vdW-DF2 predicts that atomic Cl adsorbed on Ru(0001), with a quarter layer of O in hcp hollows (2×2) (coverage of 0.99 nm⁻²) has a shortest Cl(adsorbate)-Ru(surface) bond length of 2.61 Å.